interstitial H near the interface of amorphous Al2O3 on ZnO(11-20), 0.8 Å into the ZnO from interface 1, bonded to 1 O at charge +1, bonded to 2 Zn at charge -1; HSE06 (remark: one site in one model; shallow levels aren't counted; its depth differs with its charge); charge state with the lowest formation energy at every Fermi level in the ZnO gap: 1 e